{"compound": "Hf₂Ru₅OsAl₄", "space_group": "P3̄m1", "system": "(112̄0) slab", "method": "r2SCAN meta-GGA", "remark": "on (11−20), with the saddle 0.43 eV below the gas", "barrier to splitting gaseous N2 in r2SCAN [eV]": 0.00}
{"compound": "Er₃Ru₂GaGe₂", "space_group": "Cmcm", "system": "(010) slab", "method": "r2SCAN meta-GGA", "remark": "on (010), with the saddle 0.68 eV below the gas", "barrier to splitting gaseous N2 in r2SCAN [eV]": 0.00}
{"compound": "NbCoSi", "space_group": "Pnma", "system": "(210) slab", "method": "r2SCAN meta-GGA", "remark": "on (210), next to Co, Nb and Si", "barrier to splitting gaseous N2 in r2SCAN [eV]": 0.20, "barrier to splitting adsorbed N2 in r2SCAN [eV]": 1.27, "transition-state energy for splitting N2 in r2SCAN [eV]": 0.20, "energy of N2's fragments side by side in r2SCAN [eV]": -1.48}
{"compound": "Li₂₄MgZn₇P₄", "space_group": "P3m1", "system": "(0001) slab", "method": "r2SCAN meta-GGA", "remark": "on the first side of (0001), with the saddle 0.04 eV below the gas", "barrier to splitting gaseous N2 in r2SCAN [eV]": 0.00}